DFT results

Sn_Si defect 5.0 Å beneath the Si/Ti-terminated (210) surface of TiSi, axes labelled so that b < c < a; RPBE on rescaled rev-vdW-DF2 geometries (remark: the same calculation in rev-vdW-DF2 missed its lab check on pure metals); ΔE_sub for host + α-Sn(s) → Sn-substituted host + Si(s) 2.04 eV